Calculated properties

## the reaction 3 Rh(acac)3(g) + 4 SiH4(g) → Rh3Si4(s) + 9 CH3CCH(g) + 9 CH2CO(g) + 7/2 H2(g) + 9 H2O(g), acac: acetylacetonate
optB88-vdW//rev-vdW-DF2 results
remark: this method missed its lab check, putting depositions too far uphill
electronic reaction energy: 23.52 eV
reaction free energy with each gas at 1 bar (200 °C): 3.20 eV
reaction free energy with each gas at 1 bar (300 °C): -0.69 eV
reaction free energy with each gas at 1 bar (400 °C): -4.56 eV

## ZrB2 (zirconium diboride) (P6/mmm), AlB2-type phase, under pure shear stress on (11-20) along [0001]
DFT-r2SCAN results
strain energy (at 1.4% shear strain): 1.6 meV/atom
strain energy (at 3.5% shear strain): 10.1 meV/atom
strain energy (at 7% shear strain): 39.9 meV/atom
strain energy (at 10.5% shear strain): 88.5 meV/atom
strain energy (at 14% shear strain): 154.3 meV/atom
strain energy (at 17.5% shear strain): 235.3 meV/atom